First-principles data

With r²SCAN+rVV10 shifted to the HSE06 gap, we obtain for C12H21N2NaS [P-1] a static index of refraction (electronic only) of 1.72, a clamped-ion dielectric permittivity ε(∞) of 2.94, an optical constant n at 589 nm of 1.76, a long-wavelength refractive-index anisotropy of 0.252, a birefringence value (Δn) at λ = 589 nm of 0.303 and an Abbe number (νd) of 21.

Calculations on ZnBaSbF7 [P21/c] with r²SCAN shifted to the HSE06 gap yield a static index of refraction (electronic only) of 1.64, a clamped-ion dielectric permittivity ε(∞) of 2.68, an optical constant n at 589 nm of 1.66, a long-wavelength refractive-index anisotropy of 0.039, a birefringence value (Δn) at λ = 589 nm of 0.042 and an Abbe number (νd) of 45.

With r²SCAN shifted to the HSE06 gap, we obtain for SnNiLuLi [F-43m] a static index of refraction (electronic only) of 4.54, a clamped-ion dielectric permittivity ε(∞) of 20.6, an optical constant n at 589 nm of 4.72, a direct optical absorption onset E_onset at 1 μm⁻¹ of 1.09 eV, a computed absorption onset energy minus bandgap of 0.54 eV and a direct optical absorption onset E_onset at 10 μm⁻¹ of 1.14 eV.

Calculations on Pa2SrS6 [P-31m] with r²SCAN+rVV10 shifted to the HSE06 gap yield a static index of refraction (electronic only) of 2.40, a clamped-ion dielectric permittivity ε(∞) of 5.75, an optical constant n at 589 nm of 2.59, a long-wavelength refractive-index anisotropy of 0.207, a birefringence value (Δn) at λ = 589 nm of 0.278 and an Abbe number (νd) of 8.3.

With r²SCAN+rVV10 shifted to the HSE06 gap, we obtain for ScK3Sb2 [Ibam] a static index of refraction (electronic only) of 2.45, a clamped-ion dielectric permittivity ε(∞) of 6.02, an optical constant n at 589 nm of 3.28, a long-wavelength refractive-index anisotropy of 0.182, a birefringence value (Δn) at λ = 589 nm of 0.991 and a direct optical absorption onset E_onset at 1 μm⁻¹ of 2.01 eV.

Calculations on InMnCl2F [P4/mmm] with r²SCAN+U shifted to the HSE06 gap yield a static index of refraction (electronic only) of 2.06, a clamped-ion dielectric permittivity ε(∞) of 4.25, an optical constant n at 589 nm of 2.17, a long-wavelength refractive-index anisotropy of 0.009, a birefringence value (Δn) at λ = 589 nm of 0.030 and a direct optical absorption onset E_onset at 1 μm⁻¹ of 2.66 eV.

Calculations on Cu2AgTlBr4 [I222] with r²SCAN+rVV10 shifted to the HSE06 gap yield a static index of refraction (electronic only) of 2.11, a clamped-ion dielectric permittivity ε(∞) of 4.46, an optical constant n at 589 nm of 2.20, a long-wavelength refractive-index anisotropy of 0.060, a birefringence value (Δn) at λ = 589 nm of 0.054 and an Abbe number (νd) of 17.

Calculations on VTaHfO6 [P42nm] with r²SCAN+U shifted to the HSE06 gap yield a static index of refraction (electronic only) of 2.12, a clamped-ion dielectric permittivity ε(∞) of 4.51, an optical constant n at 589 nm of 2.18, a long-wavelength refractive-index anisotropy of 0.087, a birefringence value (Δn) at λ = 589 nm of 0.089 and an Abbe number (νd) of 27.

Calculations on BH3Se [Pmc21] with r²SCAN+rVV10 shifted to the HSE06 gap yield a static index of refraction (electronic only) of 1.89, a clamped-ion dielectric permittivity ε(∞) of 3.57, an optical constant n at 589 nm of 1.93, a long-wavelength refractive-index anisotropy of 0.284, a birefringence value (Δn) at λ = 589 nm of 0.315 and an Abbe number (νd) of 32.

Calculations on Y2GeO5 [Pnma] with r²SCAN shifted to the HSE06 gap yield a static index of refraction (electronic only) of 1.87, a clamped-ion dielectric permittivity ε(∞) of 3.50, an optical constant n at 589 nm of 1.90, a long-wavelength refractive-index anisotropy of 0.017, a birefringence value (Δn) at λ = 589 nm of 0.018 and an Abbe number (νd) of 49. Experimentally, Y2GeO5 (phase not stated) has a refractive index of 1.848.

With r²SCAN+rVV10 shifted to the HSE06 gap, we obtain for NaTlIn2Br8 [R32] a static index of refraction (electronic only) of 1.89, a clamped-ion dielectric permittivity ε(∞) of 3.57, an optical constant n at 589 nm of 1.95, a long-wavelength refractive-index anisotropy of 0.022, a birefringence value (Δn) at λ = 589 nm of 0.027 and an Abbe number (νd) of 22.

Calculations on UTl3Ge2Te6 [C2/m] with r²SCAN+rVV10 shifted to the HSE06 gap yield a static index of refraction (electronic only) of 4.30, a clamped-ion dielectric permittivity ε(∞) of 18.5, an optical constant n at 589 nm of 4.98, a long-wavelength refractive-index anisotropy of 0.137, a birefringence value (Δn) at λ = 589 nm of 0.398 and a direct optical absorption onset E_onset at 1 μm⁻¹ of 0.88 eV.